Compound; Space group; Case; Theory; Calculated E_gap [eV]
RbKAuP; Ama2; -; HSE06; 1.54
GeSeS; P-4m2; 2:2 superlattice; r2SCAN+D3(BJ); 0.35
Ti2Pd2SiGe; Pmc21; 4:4 superlattice; LAK; 0.00
PtPdFe3; I4mm; -; HSE12; 0.00